{"formula": "monoclinic GeSi5C5Sn", "sg": "Pm, monoclinic", "case": "(001)-plane biaxial strain: +1%", "xc": "GGA-PBEsol", "density of states N(E) averaged over approximately E_F ± 0.4 eV [states/eV per atom]": 0.108, "strain-induced change in total energy [meV atom⁻¹]": 2.530, "average of the two in-plane principal stresses (tension taken as positive) [GPa]": 3.367}
{"formula": "BiNbTe4", "sg": "P21/m", "xc": "PBE+D3(BJ)", "density of states N(E) averaged over approximately E_F ± 0.4 eV [states/eV per atom]": 0.601}
{"formula": "trigonal Ta2Nb5VN8", "sg": "P3m1, trigonal", "xc": "GGA-PBEsol", "density of states N(E) averaged over approximately E_F ± 0.4 eV [states/eV per atom]": 0.406}
{"formula": "K4CrPtF12", "sg": "R-3m", "xc": "GGA-PBEsol", "remark": "doubtful", "density of states N(E) averaged over approximately E_F ± 0.4 eV [states/eV per atom]": 0.231, "spin polarisation of the electronic states near the Fermi level [%]": 90.98}
{"formula": "orthorhombic V2NbMoO8", "sg": "Cmmm, orthorhombic", "case": "+1.6% uniaxial strain parallel to [001]", "xc": "GGA-PBEsol", "density of states N(E) averaged over approximately E_F ± 0.4 eV [states/eV per atom]": 0.527, "spin polarisation of the electronic states near the Fermi level [%]": 47.22, "largest local magnetic moment (spin contribution) [μB]": 1.340, "strain-induced change in total energy [meV atom⁻¹]": 2.034, "uniaxial stress (+ tensile, − compressive) [GPa]": 3.913}
{"formula": "monoclinic SnSi5C2Ge4", "sg": "Pm, monoclinic", "case": "(001)-plane biaxial strain: -1.5%", "xc": "WC", "density of states N(E) averaged over approximately E_F ± 0.4 eV [states/eV per atom]": 0.202}
{"formula": "Lu2CuGa8", "sg": "P4/mmm", "xc": "r²SCAN+SOC", "density of states N(E) averaged over approximately E_F ± 0.4 eV [states/eV per atom]": 0.340}
{"formula": "trigonal Hf2SSe2Te", "sg": "P3m1, trigonal", "case": "ordered P3m1 structure with 30% unlike-atom pairs", "xc": "GGA-PBE", "density of states N(E) averaged over approximately E_F ± 0.4 eV [states/eV per atom]": 0.155}
{"formula": "tetragonal CuMnSb", "sg": "I-4m2, tetragonal", "case": "-4.5% uniaxial deformation along [100], cell otherwise fixed", "experiment": "unstrained CuMnSb (cubic, F-43m): ordered moment 3.9 μB (for Mn, 4.2 K)", "xc": "revTPSS", "density of states N(E) averaged over approximately E_F ± 0.4 eV [states/eV per atom]": 0.371, "largest local magnetic moment (spin contribution) [μB]": 3.806}
{"formula": "W2Mo2BP", "sg": "P21", "case": "+0.5% uniaxial strain along [100]", "xc": "optB88-vdW", "density of states N(E) averaged over approximately E_F ± 0.4 eV [states/eV per atom]": 0.556}
{"formula": "BaMo6S8 Chevrel phase", "case": "(0001)-plane biaxial strain: -1.6%", "xc": "WC", "remark": "doubtful", "density of states N(E) averaged over approximately E_F ± 0.4 eV [states/eV per atom]": 0.458}
{"formula": "W3NbGeSi7", "sg": "Cm", "xc": "optB88-vdW", "density of states N(E) averaged over approximately E_F ± 0.4 eV [states/eV per atom]": 0.224}
{"formula": "monoclinic La3Re2O10", "sg": "C2/m, monoclinic", "case": "(001)-plane biaxial strain: -0.75%", "xc": "GGA-PBE", "remark": "doubtful: the average over energy may be far from the value at the Fermi level itself, and can even change the other way", "density of states N(E) averaged over approximately E_F ± 0.4 eV [states/eV per atom]": 0.186}
{"formula": "cubic WAl12", "sg": "Im-3, cubic", "xc": "revTPSS", "density of states N(E) averaged over approximately E_F ± 0.4 eV [states/eV per atom]": 0.312}
{"formula": "monoclinic Mo2Pt4NiSi5", "sg": "Pm, monoclinic", "case": "+2% uniaxial deformation along [001], cell otherwise fixed", "xc": "LDA", "density of states N(E) averaged over approximately E_F ± 0.4 eV [states/eV per atom]": 0.472}
{"formula": "L10-ordered GaMn", "xc": "LDA", "remark": "not the ground state", "density of states N(E) averaged over approximately E_F ± 0.4 eV [states/eV per atom]": 1.506, "largest local magnetic moment (spin contribution) [μB]": 2.078}